DFT results

crystal, system, theory, remark, ¹¹⁵In NQCC (C_Q) [MHz]
a-In2O3, "In atom (bonded to 5 O; 2.85 Å from the defect) at interstitial H (charge +1; as a hydroxyl; nearest metals In at 2.6 Å, In at 2.6 Å, In at 2.9 Å, In at 3.0 Å and In at 3.2 Å)", HSE06 on r2SCAN geometries, "such values missed their lab check, which had only other elements; a learned potential made the glass", -262
amorphous InGaZnO4 quenched at 3 K/ps, "In atom (bonded to 6 O at 2.08 to 2.33 Å), melt-quench model no. 3, without defects", LAK on r2SCAN geometries, "such values missed their lab check, which had only other elements; a learned potential made the glass", 151
a-In–Ga–Zn–O with cation ratio In:Ga:Zn = 2:2:1, "In atom (bonded to 6 O; 3.70 Å from the defect) at interstitial H (charge -1; as a hydroxyl; nearest metals Ga at 2.4 Å, Zn at 2.4 Å, Ga at 2.6 Å, In at 2.8 Å and Zn at 2.9 Å)", HSE06 on r2SCAN geometries, "such values missed their lab check, which had only other elements; a learned potential made the glass; it may ionize in a larger cell; metals trap two of the electrons, and in HSE06 such forms are almost never as stable as charge +1; the sign means little, as η is near 1", -293
a-In–Ga–Zn–O with cation ratio In:Ga:Zn = 5:1:6, "In atom (bonded to 5 O at 2.08 to 2.26 Å), melt-quench model no. 2, without defects", HSE06 on r2SCAN geometries, "such values missed their lab check, which had only other elements; a learned potential made the glass", 233